First-principles data

r2SCAN run on LaNi3Pt2 (Cmmm) finished: formation enthalpy = -0.60 eV atom⁻¹
r2SCAN run on InSnY2 (P21/m) finished: Y 4d partial density of states at the Fermi level per eV per Y atom = 1.03, In 5s partial density of states at the Fermi level per eV per In atom = 0.010, In 5p partial density of states at the Fermi level per eV per In atom = 0.33, Sn 5s partial density of states at the Fermi level per eV per Sn atom = 0.010, Sn 5p partial density of states at the Fermi level per eV per Sn atom = 0.21
r2SCAN run on Y2Ru3Si (P63/mmc) finished: shortest Ru–Si distance = 2.60 Å, shortest Y–Ru distance = 3.01 Å
r²SCAN+rVV10 run on ordered Hg0.25Cd0.75Te (P-4m2) finished: occupation n_5p per Te atom = 5.0, centroid of the occupied Te 5p PDOS (E_VBM = 0) = -2.11 eV
r2SCAN run on Fe2Ge4Zr3 (C2/m) finished: occupation n_4p per Ge atom = 3.0, germanium 4p band centre (filled states only, Fermi level at zero) = -3.76 eV
HSE06 run on CoNa3O3 (P-1) finished: theoretical direct band gap = 3.49 eV
r2SCAN run on Bi2CaO6 (P42/mnm) finished: average net Bader charge per Ca atom = 1.62 e, average net Bader charge per Bi atom = 2.63 e, average net Bader charge per O atom = -1.15 e
r²SCAN+U run on N6O24Ti17 (C2) finished: band gap pressure coefficient = -14.2 meV/GPa, theoretical slope of E_g versus the natural logarithm of volume = 2.52 eV, bulk modulus of elasticity = 177 GPa
r2SCAN run on K4Ge9O20 (I41/a) finished: energy above the hull (EAH) = 0.0 meV/atom, cohesive energy E_c = 4.81 eV atom⁻¹, calculated density = 4.00 g/cm^3
r2SCAN run on HfN4Sc2Ta (P2/m) finished: K_0 = 261 GPa
r2SCAN run on LaO6Ta2 (C2/m) finished: ε_1 at 633 nm = 3.3, imaginary part of the dielectric constant at a wavelength of 633 nm = 0.46
r2SCAN run on CuO6SnTe (C2/c) finished: magnetic moment per atom = 0.00 μB/atom
r2SCAN run on Ag3BaMg (P63/mmc) finished: absorptive part of the interband relative permittivity at 0.5 eV = 36, absorptive part of the interband relative permittivity at 0.75 eV = 46, absorptive part of the interband relative permittivity at 1 eV = 27, absorptive part of the interband relative permittivity at 1.25 eV = 21, absorptive part of the interband relative permittivity at 1.5 eV = 20, absorptive part of the interband relative permittivity at 2 eV = 13
r2SCAN run on Ag2In4Y3 (C2/m) finished: maximum ρλ over the transport axes = 30.5 ×10⁻¹⁶ Ω m², spin polarization of the current = 16 %
r²SCAN+rVV10 run on S4SbTi (P2/m) finished: lightness (L*) = 60, colour parameter a* = 1, CIELAB b* = 4, chroma C* = 4
r2SCAN run on AsFePd5 (P4/mmm) finished: shortest Pd–As distance = 2.50 Å, shortest Fe–Pd distance = 2.75 Å, Pd–Pd nearest-neighbor distance = 2.75 Å